{"formula": "zinc-blende CdSe", "sg": "F-43m, No. 216", "case": "uniaxial ε_[110] = +2%, ε⊥ = 0", "xc": "MACE-MPA-0+D3(BJ) (machine-learned potential)", "energy relative to the unstrained cell [meV/atom]": 2.245, "uniaxial stress, positive in tension [GPa]": 1.228}
{"formula": "ordered Ge0.25Si0.75", "sg": "P2/m, No. 10", "case": "biaxially strained by -1.5% in the (010) plane", "xc": "Tersoff (force field)", "energy relative to the unstrained cell [meV/atom]": 5.625, "mean in-plane stress, positive in tension [GPa]": -2.964}
{"formula": "MgB2GeN4", "sg": "I-42m, No. 121", "case": "-1.2% [100] uniaxial strain", "xc": "DFT-r2SCAN", "energy relative to the unstrained cell [meV/atom]": 0.986, "uniaxial stress, positive in tension [GPa]": -3.073}
{"formula": "ZrTiPt2Si2", "sg": "P-4m2, No. 115", "case": "(001) in-plane biaxial strain of -4.5%, no out-of-plane cell relaxation", "xc": "DFT-PBEsol", "energy relative to the unstrained cell [meV/atom]": 96.16, "mean in-plane stress, positive in tension [GPa]": -21.32}